Computed values

[HSE06 hybrid DFT] TlAlTe2 (space group C2/m): calculated band gap = 1.18 eV
[r²SCAN+rVV10] Al₂LiBrCl₆ (space group Cc, monoclinic): bulk modulus = 8 GPa
[r2SCAN meta-GGA] Ir₃CaB₂ (space group P6/mmm, hexagonal): bulk modulus = 245 GPa
[r2SCAN meta-GGA] V₂NiN₂ (space group I4/mmm, tetragonal): largest atomic moment = 0.88 μB, magnetisation = 0.00 T, size of the spin polarisation at Fermi level = 0.0 %, lead of parallel spins over the best other order = -52 meV per magnetic atom
[r2SCAN meta-GGA] NiCrSb₂ (space group P-3m1, trigonal): volume = 19.2 Å³/atom
[r2SCAN meta-GGA] CuAu-type BiLi: formation energy = -0.41 eV/atom
[DD-r²SCANH] lithium silicofluoride (Li₂SiF₆) (space group P2₁2₁2, orthorhombic): calculated band gap = 15.37 eV
[r²SCAN+rVV10] BaMn2Sn2 (space group I4/mmm): volume = 26.1 Å³/atom
[r2SCAN meta-GGA] Li₂NaF₃ (space group P-3m1, trigonal): density = 2.79 g/cm³, energy above competing phases = 38 meV/atom, cohesive energy = 4.20 eV/atom
[HSEsol] PdCs₂Br₅ (space group I4mm, tetragonal): calculated band gap = 1.39 eV
[r2SCAN meta-GGA] IrAsTe (space group P2₁3, cubic): calculated band gap = 1.08 eV
[r²SCAN+rVV10] Ta₆C₃O (space group R-3m, rhombohedral): volume = 13.2 Å³/atom
[r²SCAN+U+rVV10] Mn₂Si₂O₇ (space group C2/m, monoclinic): volume = 11.0 Å³/atom
[r2SCAN meta-GGA] BeB₂C₂ (space group Imm2, orthorhombic): calculated least direct gap = 0.86 eV
[r²SCAN+U] NiBaO₂ (space group Pmmm, orthorhombic): calculated band gap = 0.88 eV
[HSE06 hybrid DFT] SrIn2S4 (space group Fddd): calculated band gap = 3.19 eV
[r2SCAN meta-GGA] CoNi₃O₄ (space group Pm-3m, cubic): formation energy = -1.14 eV/atom
[r2SCAN meta-GGA] full-Heusler SnNi₂Yb: density = 10.42 g/cm³, energy above competing phases = 117 meV/atom, cohesive energy = 3.98 eV/atom, states at Fermi level = 1.80 per eV per atom
[r²SCAN+rVV10] OsOCl2 (space group Immm): density = 6.32 g/cm³, energy above competing phases = -57 meV/atom, cohesive energy = 4.40 eV/atom
[r²SCAN+rVV10] RuPS (space group P2₁/c, monoclinic): volume = 14.9 Å³/atom
[r²SCAN+rVV10] half-Heusler ZnNaAs: density = 4.71 g/cm³, energy above competing phases = 174 meV/atom, cohesive energy = 2.32 eV/atom
[r²SCAN+rVV10] MoBr₂F₂ (space group Cmce, orthorhombic): net magnetic moment = 0.00 μB/atom
[HSE06 hybrid DFT] lutetium oxide hydroxide (LuO(OH)) (space group Pmn2₁, orthorhombic): calculated least direct gap = 5.58 eV, density = 8.42 g/cm³, energy above competing phases = 41 meV/atom
[r2SCAN meta-GGA] Al₃BN₄ (space group Pmn2₁, orthorhombic): net magnetic moment = 0.00 μB/atom
[r²SCAN+rVV10] iron monoxide (FeO) (space group P4/nmm, tetragonal): density = 6.28 g/cm³, energy above competing phases = 188 meV/atom, cohesive energy = 5.17 eV/atom, states at Fermi level = 0.41 per eV per atom; vs expt.: FeO (Fm-3m): cohesive energy = 933 kJ/mol (internal energy at 298 K, from thermochemical data); FeO (wüstite, NaCl type, Fm-3m): density = 5.7 g/cm³ (iron-deficient Fe1-xO)
[r2SCAN meta-GGA] ReTiF₈ (space group Cmmm, orthorhombic): volume = 12.2 Å³/atom
[AFQMC on cohesion (with the RPA's size correction)] CsRbO (space group R3m): cohesive energy by AFQMC = 2.51 eV per atom, share of the cohesive energy that comes from correlation = 66 %
[r²SCAN+rVV10] Sn₂PbRa₂S₅ (space group P-1, triclinic): density = 5.98 g/cm³, energy above competing phases = 27 meV/atom, cohesive energy = 4.15 eV/atom
[r2SCAN meta-GGA] Ni₂FeV (space group Pmmm, orthorhombic): volume = 11.3 Å³/atom
[HSE06 hybrid DFT] Li₂RbAsS₄ (space group I-42m, tetragonal): calculated least direct gap = 2.98 eV
[r2SCAN meta-GGA] ZnMn₃Ba₂P₄ (space group C222, orthorhombic): calculated band gap = 0.12 eV
[r2SCAN meta-GGA] Nb2Fe3Ga (space group P63/mmc): calculated band gap = 0.00 eV